According to HSE06 hybrid DFT, monoclinic VLiF5 [C2/c] has a calculated E_gap of 3.19 eV.